DFT results

Sc2TeO6 (space group P321)
functional: r²SCAN
electron mass (in the ab plane): 0.83 m_e
electron mass (along c): 1.5 m_e

V3O6(AsO4) (space group P-4m2)
functional: r2SCAN+rVV10
electron mass (in the ab plane): 4.5 m_e
electron mass (along c): 29 m_e

HfNb6Cl18 (space group R-3)
functional: r2SCAN+rVV10
electron mass (in the ab plane): 16 m_e
electron mass (along c): 16 m_e

PbGdF5 (space group C2/c)
functional: r²SCAN
electron mass (at 13° from [10−1]): 0.71 m_e
electron mass (at 22° from the normal to the bc plane): 0.97 m_e
electron mass (along b): 1.2 m_e

PbHgBr2 (space group R-3m)
functional: r2SCAN+rVV10
electron mass (in the ab plane): 0.32 m_e
electron mass (along c): 0.65 m_e

AgReO4 (space group Pmn21)
functional: r²SCAN
electron mass (along c): 2.1 m_e
electron mass (along b): 2.1 m_e
electron mass (along a): 8.4 m_e

C2H6BaN8O4 (space group C2/c)
functional: r2SCAN+rVV10
electron mass (at 2° from c): 2.3 m_e
electron mass (at 2° from the normal to the bc plane): 9.9 m_e
electron mass (along b): 12 m_e

C13H11N3O3S (space group C2)
functional: r2SCAN+rVV10
electron mass (along b): 1.4 m_e
electron mass (at 3° from a): 5.6 m_e

Bi3Se4Br (space group C2/m)
functional: r2SCAN+rVV10
electron mass (along b): 0.20 m_e
electron mass (at 20° from [101]): 0.68 m_e
electron mass (at 12° from [10−1]): 1.3 m_e

Ca3Dy2UN6 (space group C2/m)
functional: r²SCAN
electron mass (normal to the ab plane): 3.1 m_e
electron mass (along b): 3.5 m_e
electron mass (along a): 6.7 m_e

LiSrIBr2 (space group P21/m)
functional: r2SCAN+rVV10
electron mass (at 6° from the normal to the bc plane): 0.40 m_e
electron mass (along b): 0.48 m_e
electron mass (at 6° from c): 0.61 m_e

Sn3TeSeS (space group P21/m)
functional: r2SCAN+rVV10
electron mass (at 12° from c): 0.18 m_e
electron mass (across that direction): 0.20 m_e